Computed values

formula & system & theory & remark & NQCC C_Q for ¹⁷O [MHz] \\
\hline
non-crystalline InGaZnO4 formed by cooling at 270 kelvin per picosecond & O atom (bonded to 1 In, 2 Ga and 1 Zn; 3.88 Å from the defect) at an O vacancy (charge 0; the missing O was bonded to 2 In and 1 Ga; nearest metals In at 1.7 Å, In at 1.8 Å, Ga at 2.4 Å, Ga at 3.5 Å and In at 3.7 Å) & HSE06 on r²SCAN geometries & such values missed their lab check; a learned potential made the glass; includes a lasting rearrangement of the glass & -2.96 \\